compound	symmetry	system	theory	computed band gap E_g [eV]
Ti2GeN	P6_3/mmc	-	PBEsol	0.00
Ag5RhPt2	P3m1	on the lattice of Fe5RhPt2	r2SCAN-L	0.00